HSE06 + spin-orbit coupling predicts that AsSbSe2Te (R3m) has an intrinsic Seebeck coefficient at 900 K of -29 μV/K.
r²SCAN + spin-orbit coupling predicts that GaRhS3 (Pnma) has a S_b (undoped, 900 K) of 27 μV/K.
r²SCAN + spin-orbit coupling predicts that perovskite barium zirconium sulfide (remark: The undoped crystal's own electrons and holes change the coefficient by 10 μV/K or more up to 10¹⁸ per cm³ at 900 K, and the second set's often at heavier doping and lower temperature too. Those values hang on the gap, and on giving electrons and holes the same relaxation time. r2SCAN usually makes a gap too narrow. HSE06 gives these bands a gap of 1.75 eV) has an intrinsic Seebeck coefficient at 600 K of -814 μV/K.
r²SCAN + spin-orbit coupling gives As2Ge2Te5 (P-3m1) (remark: The undoped crystal's own electrons and holes change the coefficient by 10 μV/K or more up to 10¹⁸ per cm³ at 300 K, up to 10¹⁹ at 600 K and up to 10²⁰ at 900 K, and the second set's often at heavier doping and lower temperature too. Those values, of which some even have their sign reversed, hang on the gap, and on giving electrons and holes the same relaxation time. r2SCAN usually makes a gap too narrow. HSE06 gives these bands a gap of 0.37 eV) an intrinsic Seebeck coefficient at 600 K of 25 μV/K and an intrinsic Seebeck coefficient at 900 K of -14 μV/K.